## Mg5AgIn4 (P4/mmm), (110) surface, 9.2 Å film
DFT-HSE06 results
average DOS within approximately ±0.2 eV of the Fermi level: 0.365 states/eV per atom

## La₃Al₃Si(010) slab (Imm2), t_film = 4.4 Å
DFT (LDA) results
average DOS within approximately ±0.2 eV of the Fermi level: 0.844 states/eV per atom

## Sr₂PtZn(100) slab (P2₁/m), t_film = 17.3 Å
r2SCAN+SOC results
average DOS within approximately ±0.2 eV of the Fermi level: 0.506 states/eV per atom

## Sc₂PAs (P6₃/mmc)
TASK results
average DOS within approximately ±0.2 eV of the Fermi level: 0.092 states/eV per atom